Simulation summary

BMg2N3Zn in P6_3/mmc, no. 194, -0.75% biaxial strain in the (0001) plane | DD-PBE0 | computed band gap 2.46 eV